DFT results

* LaY3Co [Pm-3m]: r²SCAN La 5d partial density of states at the Fermi level per eV per La atom 1.86, La 4f partial density of states at the Fermi level per eV per La atom 0.15, Y 4d partial density of states at the Fermi level per eV per Y atom 0.84, Co 3d partial density of states at the Fermi level per eV per Co atom 0.65
* MnCoAs [P-62m]: r²SCAN mean imaginary part of the interband dielectric function from 800 to 2500 nm 27
* Ba2Al3O6F [P-1]: r²SCAN volume per atom 15.3 Å^3/atom
* Pt2MnGe [Cmcm]: r²SCAN average net Bader charge per Pt atom -0.80 e, average net Bader charge per Mn atom 1.05 e, average net Bader charge per Ge atom 0.55 e
* AuTeI3 [P1]: r2SCAN+rVV10 average net Bader charge per Au atom 0.03 e, average net Bader charge per Te atom 0.43 e, average net Bader charge per I atom -0.15 e
* bromobenzeneboronic acid [P-1]: r2SCAN+rVV10 bulk modulus 12 GPa
* MgZrRh2 [Fm-3m]: r²SCAN ΔHf -0.85 eV per atom
* Sc2Au2Zn15 [R-3m]: r²SCAN volume per atom 15.3 Å^3/atom